Calculated properties

SiTe (Pnma) by HSE06+D3 => magnetic moment 0.00 μB/atom